First-principles data

| compound | symmetry | case | theory | remark | formation energy [eV] |
|---|---|---|---|---|---|
| GaAl5As4Sb2 | P3m1 | neutral Sb vacancy (site 1 of 2), 48-atom cell, from the pure elements | SCAN+rVV10 | doubtful: it includes the strain energy of another functional's geometry | 3.12 |
| barium strontium gallium oxide BaSrGa4O8 | Imm2 | neutral copper in an interstitial position, 28-site supercell, all Δμ = 0 relative to the elemental phases | MACE-MPA-0+D3(BJ) (machine-learned potential) | - | 1.45 |
| intermetallic AuCu4Sn3 | Pmm2 | neutral tin vacancy (site 1 of 3), 32-site supercell, all Δμ = 0 relative to the elemental phases | MACE-MPA-0 (machine-learned potential) | - | 1.36 |
| calcium rhodium oxide CaRh3O4 | Pm-3n | neutral calcium-on-rhodium antisite defect, 32-site supercell, all Δμ = 0 relative to the elemental phases | revTPSS | doubtful: it includes the strain energy of another functional's geometry | -2.70 |
| potassium copper fluoride KCuF3 | Pm-3m | neutral fluorine vacancy, 40-site supercell, all Δμ = 0 relative to the elemental phases | PBEsol | - | 2.97 |
| YNi4Zn8 | C2/m | neutral Zn-on-Ni antisite, 26-atom cell, from the pure elements | r2SCAN+rVV10 | doubtful: it includes the strain energy of another functional's geometry | 0.19 |
| cubic BiK3 | - | neutral bismuth vacancy, potassium-rich, 32 atoms/cell | r2SCAN+rVV10 | doubtful: it includes the strain energy of another functional's geometry | 1.28 |
| CsBC4N4 | C2/c | neutral carbon vacancy, 40-site supercell, all Δμ = 0 relative to the elemental phases | LDA | doubtful: it includes the strain energy of another functional's geometry | 2.86 |
| InGa2AlAs4 | Pmm2 | neutral As-on-In antisite, 32-atom cell, from the pure elements | PBEsol | - | 1.61 |
| hafnium platinum silicide HfPtSi | P21/m | neutral platinum self-interstitial, 36-site supercell, all Δμ = 0 relative to the elemental phases | vdW-DF3-opt1 | doubtful: it includes the strain energy of another functional's geometry | 3.53 |
| intermetallic Mo3Ir2Cu3 | R32 | neutral copper vacancy, 32-site supercell, all Δμ = 0 relative to the elemental phases | r2SCAN+SOC | doubtful: it includes the strain energy of another functional's geometry | 0.83 |
| intermetallic Y5Ir2In4 | Pbam | neutral indium-on-iridium antisite defect, 44-site supercell, all Δμ = 0 relative to the elemental phases | vdW-DF2 | doubtful: it includes the strain energy of another functional's geometry | 2.32 |
| tantalum vanadium carbide Ta4V2C3 | P3m1 | neutral tantalum vacancy (site 2 of 4), 36-site supercell, all Δμ = 0 relative to the elemental phases | MS-B86bl | doubtful: it includes the strain energy of another functional's geometry | 4.93 |
| Co3PdN | Pm-3m | neutral Pd vacancy, 40-atom cell, from the pure elements | HSE06 | doubtful: it includes the strain energy of another functional's geometry | 1.05 |
| Ga4TeSe3 | P21/m | neutral selenium-on-gallium antisite defect (site 1 of 4), 32-site supercell, all Δμ = 0 relative to the elemental phases | vdW-DF2 | doubtful: it includes the strain energy of another functional's geometry | 2.47 |
| Al2Pt2FeMnTi2 | P-4m2 | neutral aluminum-on-titanium antisite defect, 32-site supercell, all Δμ = 0 relative to the elemental phases | HSE06 | doubtful: it includes the strain energy of another functional's geometry | 0.63 |